DFT results

Task: estimate the GGA-PBEsol result for orthorhombic Ta2CS in Amm2 (+2.4% biaxial strain in the (001) plane, other dimensions held).
Answer: average nearest-neighbour interatomic distance 2.196 Å, minimum first-shell distance around C 2.015 Å and first-shell C bond distance (max.) 2.326 Å

Task: estimate the GGA-PBEsol result for monoclinic ordered Ge0.125Si0.875 in Cm (+3.6% biaxial strain in the (001) plane, other dimensions held).
Answer: average nearest-neighbour interatomic distance 2.402 Å, minimum first-shell distance around Ge 2.439 Å and first-shell Ge bond distance (max.) 2.480 Å

Q: What does GGA-PBE give for Mg2AsBr in R3m (on the lattice of Mg2AsCl)?
A: The average nearest-neighbour interatomic distance is 2.549 Å and the average of the 4 shortest interatomic distances from the Br site is 2.795 Å.

Task: estimate the GGA-PBEsol result for SnSi3C4 in P-43m (+1% biaxial strain in the (111) plane, other dimensions held).
Answer: average nearest-neighbour interatomic distance 1.945 Å, minimum first-shell distance around Si 1.920 Å and first-shell Si bond distance (max.) 1.932 Å

Q: What does r²SCAN give for InGaAs2 in Aem2 (-1.5% uniaxial strain along [001], other dimensions held)?
A: The average nearest-neighbour interatomic distance is 2.488 Å, the minimum first-shell distance around Ga is 2.443 Å and the first-shell Ga bond distance (max.) is 2.483 Å.

Q: What does GGA-PBE give for trigonal ordered Ga0.5Al0.5N in P3m1 (+3.6% uniaxial strain along [1-100], other dimensions held)?
A: The average nearest-neighbour interatomic distance is 1.941 Å, the minimum first-shell distance around N is 1.919 Å and the first-shell N bond distance (max.) is 2.001 Å.

Task: estimate the GGA-PBEsol result for LaCoPtSi2 in I-4m2 (on the lattice of LaCoCuSi2).
Answer: average nearest-neighbour interatomic distance 2.524 Å and average of the 4 shortest interatomic distances from the Pt site 2.373 Å

Q: What does GGA-PBE give for Li2PdO2 in Immm (+3% biaxial strain in the (100) plane, other dimensions held)?
A: The average nearest-neighbour interatomic distance is 2.026 Å, the minimum first-shell distance around O is 2.015 Å and the first-shell O bond distance (max.) is 2.091 Å.

Task: estimate the GGA-PBEsol result for CdZnS2 in P3m1 (on the lattice of CdZnSe2).
Answer: average nearest-neighbour interatomic distance 2.482 Å and average of the 4 shortest interatomic distances from the S site 2.542 Å

Task: estimate the rev-vdW-DF2 result for hexagonal SnMoSe4 in P-6m2 (on the lattice of SnMoS4).
Answer: average nearest-neighbour interatomic distance 2.611 Å and average of the 3 shortest interatomic distances from the Se site 2.611 Å

Task: estimate the GGA-PBE result for Sn5STe4 in I4/mmm (on the lattice of Pb5STe4).
Answer: average nearest-neighbour interatomic distance 3.079 Å and average of the 6 shortest interatomic distances from the Sn site 3.239 Å

Task: estimate the GGA-PBEsol result for a two-dimensional structure of TaSe2 (on the lattice of MoSe2).
Answer: average nearest-neighbour interatomic distance 2.557 Å, vertical height h between the lowest and highest atoms 3.451 Å and average of the 6 shortest interatomic distances from the Ta site 2.557 Å

Q: What does GGA-PBEsol give for orthorhombic ordered SnS0.125Te0.875 in Pmmm (on the lattice of Pb8STe7)?
A: The average nearest-neighbour interatomic distance is 3.137 Å and the average of the 6 shortest interatomic distances from the Sn site is 3.191 Å.

Task: estimate the GGA-PBE result for tetragonal LiO4I in I4_1/a.
Answer: average nearest-neighbour interatomic distance 1.843 Å and lattice constant a 4.711 Å

Q: What does GGA-PBE give for cubic perovskite BaZrO3 (+0.75% shear strain between [001] and [110])?
A: The average nearest-neighbour interatomic distance is 2.286 Å, the minimum first-shell distance around Zr is 2.112 Å and the first-shell Zr bond distance (max.) is 2.112 Å.

Task: estimate the GGA-PBEsol result for MnO2 in Pnnm (+3% uniaxial strain along [001], other dimensions held).
Answer: average nearest-neighbour interatomic distance 1.890 Å, minimum first-shell distance around O 1.890 Å and first-shell O bond distance (max.) 1.891 Å

Q: What does GGA-PBEsol give for 4H-ZnS (+4.5% shear strain between [11-20] and [1-100])?
A: The average nearest-neighbour interatomic distance is 2.313 Å, the minimum first-shell distance around S is 2.312 Å and the first-shell S bond distance (max.) is 2.328 Å.

Q: What does PBE+D3(BJ) give for monoclinic ordered WS0.75Se1.25 in Pm (+3.6% shear strain between [010] and [001])?
A: The average nearest-neighbour interatomic distance is 2.459 Å, the minimum first-shell distance around S is 2.404 Å and the first-shell S bond distance (max.) is 2.418 Å.

Q: What does GGA-PBE give for HfTiSi2O8 in I-4m2 (on the lattice of HfSnSi2O8)?
A: The average nearest-neighbour interatomic distance is 1.739 Å and the average of the 8 shortest interatomic distances from the Ti site is 2.178 Å.

Q: What does GGA-PBEsol give for rhombohedral ordered Cd0.4Zn0.6O in R3m (on the lattice of Mg2Zn3O5)?
A: The average nearest-neighbour interatomic distance is 1.929 Å and the average of the 4 shortest interatomic distances from the Cd site is 2.088 Å.

Task: estimate the GGA-PBE result for orthorhombic PdCuSn2 in Pnnm (on the lattice of AuCuSn2).
Answer: average nearest-neighbour interatomic distance 2.735 Å and average of the 8 shortest interatomic distances from the Pd site 2.792 Å

Q: What does r2SCAN+D3(BJ) give for ZrS3 in P21/m (on the lattice of ZrSe3)?
A: The average nearest-neighbour interatomic distance is 2.340 Å and the S-site bond distance averaged over the first neighbor shell is 2.507 Å.

Task: estimate the PBE+D3(BJ) result for monoclinic InVTe4 in P2/m (+2.25% biaxial strain in the (001) plane, other dimensions held).
Answer: average nearest-neighbour interatomic distance 2.736 Å, minimum first-shell distance around Te 2.661 Å and first-shell Te bond distance (max.) 2.991 Å

Q: What does GGA-PBE give for SnO2 in P42/nmc (on the lattice of TiO2)?
A: The average nearest-neighbour interatomic distance is 1.983 Å and the average of the 4 shortest interatomic distances from the Sn site is 1.983 Å.